formula, space group, theory, remark, excess enthalpy over a mechanical mixture of Fm-3m LaPo and Fm-3m YPo [meV per atom]
LaYPo2, "P4/mmm, #123", LDA+SOC, doubtful: it includes the strain energy of another functional's geometry, 25.77